DFT results

r2SCAN gives FeCo3 (P4/mmm) a logarithmic volume derivative of the magnetic moment of 0.42 and a bulk modulus of elasticity of 207 GPa.